formula & symmetry & theory & result \\
\hline
C25H25BrO5 & P1, #1 & r2SCAN+rVV10 & minimum carbon–hydrogen bond distance d_min 1.08 angstrom; minimum carbon–oxygen bond distance d_min 1.21 angstrom; nearest-neighbour C–C distance 1.33 angstrom; minimum carbon–bromine bond distance d_min 1.90 angstrom \\
ZrPdZn2 & P21/m & r²SCAN & nearest-neighbour Zn–Zn distance 2.46 angstrom; minimum palladium–zinc bond distance d_min 2.54 angstrom; minimum zirconium–palladium bond distance d_min 2.72 angstrom \\
Ba2IrO6 & Fm-3m, #225 & r²SCAN & ΔH_f -1.75 eV per atom \\
Li5V7O12 & P1 & r2SCAN+U & energy above hull (E_hull) 5 meV per atom; volumetric mass density 4.52 g/cm³ \\
C14H13N5O5S & P-1, #2 & r2SCAN+rVV10 & mean Bader effective charge Q_B of C 0.55 e; mean Bader effective charge Q_B of H 0.17 e; mean Bader effective charge Q_B of O -1.28 e; mean Bader effective charge Q_B of N -1.33 e; mean Bader effective charge Q_B of S 3.14 e \\
Au6Ga2Ge & C2/m, #12 & r²SCAN & 4s-projected electron count per Ge site in the occupied bands 1.6; DOS-weighted average of E − E_F over occupied Ge 4s states -8.39 eV; 4p-projected electron count per Ge site in the occupied bands 2.8; DOS-weighted average of E − E_F over occupied Ge 4p states -4.24 eV \\
Zr5BN4 & I4/m, #87 & r²SCAN & interband part of Im ε(ω) at a photon energy of 0.5 eV 59; interband part of Im ε(ω) at a photon energy of 0.75 eV 30; interband part of Im ε(ω) at a photon energy of 1 eV 13; interband part of Im ε(ω) at a photon energy of 1.25 eV 8.4; interband part of Im ε(ω) at a photon energy of 1.5 eV 5.6; interband part of Im ε(ω) at a photon energy of 2 eV 4.8 \\
BiThNTe2 & P4/nmm, #129 & r2SCAN+rVV10 & volume per atom 28.8 Å^3/atom \\
LaAu2Ga2 & P4/nmm & r²SCAN & CIELAB lightness 81; a* value -5; b* coordinate in CIELAB colour space 11; CIELAB chroma C* 12 \\
Er2Te4SO14 & P-1 & r²SCAN & m_h* at 22° from [1−11] 4.1 m₀; m_h* at 22° from [110] 6.5 m₀; m_h* at 21° from [011] 11 m₀ \\
KIn(BF4)2 & P-3, #147 & r2SCAN shifted to the HSE06 gap & photon energy hν at the 1 per micron onset of direct absorption 6.18 eV; theoretical optical absorption onset relative to E_g 0.25 eV; photon energy hν at the 10 per micron onset of direct absorption 6.18 eV; linear absorption coefficient (direct transitions, 589 nm) 0.00 per μm; photovoltaic efficiency limit of a 0.5 μm film from direct optical transitions 0.0 % \\
C28H28N2O4 & P-1, #2 & r2SCAN+rVV10 & splitting of the top two valence bands 0.00 eV \\
C12H14CoN4O6S2 & P21/c, #14 & r2SCAN+rVV10 & depth of the other spin channel's band edge below the valence band maximum 0.59 eV; width of the fully spin-polarized energy window above the CBM 0.35 eV \\
Ba3CaPa2N6 & C2/m, #12 & r²SCAN & average Bader volume of Ba 24.0 Å³; average Bader volume of Ca 12.9 Å³; average Bader volume of Pa 17.4 Å³; average Bader volume of N 16.7 Å³ \\
Sr2CaZn3Sn4 & P-4m2, #115 & r²SCAN & 3d-projected electron count per Zn site in the occupied bands 10; DOS-weighted average of E − E_F over occupied Zn 3d states -7.69 eV; 5s-projected electron count per Sn site in the occupied bands 1.7; DOS-weighted average of E − E_F over occupied Sn 5s states -7.28 eV; 5p-projected electron count per Sn site in the occupied bands 3.8; DOS-weighted average of E − E_F over occupied Sn 5p states -2.29 eV \\
Ba2PdTeO6 & C2/m, #12 & r²SCAN & 5p-projected electron count per Ba site in the occupied bands 5.9; band center ε_5p − E_VBM of occupied Ba states -11.65 eV; 4d-projected electron count per Pd site in the occupied bands 8.5; band center ε_4d − E_VBM of occupied Pd states -2.55 eV; 5s-projected electron count per Te site in the occupied bands 0.7; band center ε_5s − E_VBM of occupied Te states -9.99 eV \\
Rb4MgAs2 & R-3m, #166 & r2SCAN+rVV10 & splitting of the top two valence bands 0.19 eV \\
ScHfZnAl & F-43m, #216 & r²SCAN & interband part of Im ε(ω) at a photon energy of 0.5 eV 30; interband part of Im ε(ω) at a photon energy of 0.75 eV 27; interband part of Im ε(ω) at a photon energy of 1 eV 35; interband part of Im ε(ω) at a photon energy of 1.25 eV 34; interband part of Im ε(ω) at a photon energy of 1.5 eV 30; interband part of Im ε(ω) at a photon energy of 2 eV 24 \\
YRu2GaC & Cmcm, #63 & r²SCAN & shear modulus 55.9 GPa; Young's modulus 151 GPa; Poisson ratio (ν) 0.35; volumetric mass density 7.92 g/cm³; incompressibility K 168 GPa; A_U 0.48 \\
Na3Li3CoBr8 & R-3m & r2SCAN+U+rVV10 & volume per atom 23.8 Å^3/atom \\
Pt4Cu3Al & I4/mmm, #139 & r²SCAN & single-crystal elastic constant C11 302 GPa; single-crystal elastic constant C12 164 GPa; single-crystal elastic constant C13 195 GPa; single-crystal elastic constant C33 228 GPa; single-crystal elastic constant C44 102 GPa; single-crystal elastic constant C66 99.8 GPa \\
barium cerium(IV) phosphate (BaCe(PO4)2) & C2/c, #15 & r²SCAN & theoretical direct band gap 1.74 eV \\
BaSrZnGe & F-43m, #216 & r²SCAN & average Bader volume of Ba 28.5 Å³; average Bader volume of Sr 21.7 Å³; average Bader volume of Zn 31.3 Å³; average Bader volume of Ge 42.0 Å³ \\
CaSbF5 & P21/c, #14 & HSE06 & theoretical E_g 5.78 eV \\